{"compound": "LuOsGe", "space_group": "I4/mmm", "method": "r2SCAN", "magnetization M [μB/atom]": 0.00}
{"compound": "CuAu-ordered copper aluminium disulphide", "method": "HSE06+D3", "calculated E_g [eV]": 2.93, "experiment": "CuAlS2 (chalcopyrite): band gap = 3.5 eV (approximate)"}